We ran HSE06+D3(BJ) on F at an O vacancy near the interface of amorphous Al2O3 with SnO(001) (2.7 Å from interface 1 on the SnO side) (remark: one site in one model; shallow levels aren't counted) and found that its sole stable charge state within the SnO band gap is 1 e.